First-principles data

densified a-SiO<sub>2</sub>, one Ne atom, at one cell's bottleneck, in a ring of 10 Si and 10 O atoms, centred 1.84 Å from the nearest atom of the undisturbed glass, closest contact Ne to O 2.28 Å, at the transition state by r2SCAN+rVV10 (remark: the glass is a bond-switching model) -> Bader charge of Ne -0.03 e, largest displacement of an atom of the glass 0.45 Å, strain energy of the glass 0.35 eV
amorphous-phase TiO<sub>2</sub>, one Ne atom, at one cell's bottleneck, in a ring of 5 Ti and 5 O atoms, centred 1.64 Å from the nearest atom of the undisturbed glass, closest contact Ne to O 2.23 Å, at the transition state by r2SCAN+rVV10 (remark: a learned potential made the glass) -> Bader charge of Ne -0.05 e, largest displacement of an atom of the glass 0.59 Å, strain energy of the glass 0.54 eV
organosilicate glass (SiCOH) with two methyl groups to three Si (modelled as Si27C18O45H54), one Ne atom, at one cell's lowest site, centred 2.84 Å from the nearest atom of the undisturbed glass, closest contact Ne to H 2.85 Å, at rest by r2SCAN+rVV10 (remark: the glass is a bond-switching model) -> Bader charge of Ne -0.02 e, largest displacement of an atom of the glass 0.02 Å, strain energy of the glass 0.00 eV
Si<sub>28</sub>B<sub>6</sub>P<sub>4</sub>O<sub>75</sub> model of BPSG with three B and two P for every 14 Si, one Ne atom, at one cell's lowest site, centred 3.05 Å from the nearest atom of the undisturbed glass, closest contact Ne to O 3.05 Å, at rest by r2SCAN+rVV10 (remark: the glass is a bond-switching model) -> Bader charge of Ne -0.02 e, largest displacement of an atom of the glass 0.02 Å, strain energy of the glass 0.00 eV
amorphous hydrogenated silicon nitride (SiN:H) with 20 atomic percent hydrogen (simulation cell Si<sub>44</sub>N<sub>62</sub>H<sub>26</sub>), one Ne atom, at one cell's bottleneck, in a ring of 6 Si and 6 N atoms, centred 1.66 Å from the nearest atom of the undisturbed glass, closest contact Ne to H 1.96 Å, at the transition state by r2SCAN+rVV10 (remark: the glass is a bond-switching model) -> Bader charge of Ne -0.06 e, largest displacement of an atom of the glass 0.64 Å, strain energy of the glass 0.67 eV
hydrogenated amorphous silicon carbonitride (SiCN:H) with 21% H (modelled as Si46N32C26H28), one Ne atom, at one cell's lowest site, centred 2.54 Å from the nearest atom of the undisturbed glass, closest contact Ne to H 2.55 Å, at rest by r2SCAN+rVV10 (remark: the glass is a bond-switching model) -> Bader charge of Ne -0.02 e, largest displacement of an atom of the glass 0.01 Å, strain energy of the glass 0.00 eV
Si<sub>40</sub>C<sub>44</sub>H<sub>60</sub> model of a-SiC:H at 42 at% H, one Ne atom, at one cell's bottleneck, in a ring of 9 Si and 9 C atoms, centred 1.67 Å from the nearest atom of the undisturbed glass, closest contact Ne to H 2.05 Å, at the transition state by r2SCAN+rVV10 (remark: the glass is a bond-switching model) -> Bader charge of Ne -0.06 e, largest displacement of an atom of the glass 0.51 Å, strain energy of the glass 0.31 eV
amorphous SiOCN with 11% H (modelled as Si40O40N18C10H14), one Ne atom, at one cell's bottleneck, in a ring of 9 Si, 6 N and 3 O atoms, centred 1.61 Å from the nearest atom of the undisturbed glass, closest contact Ne to H 1.99 Å, at the transition state by r2SCAN+rVV10 (remark: the glass is a bond-switching model) -> Bader charge of Ne -0.03 e, largest displacement of an atom of the glass 0.47 Å, strain energy of the glass 0.10 eV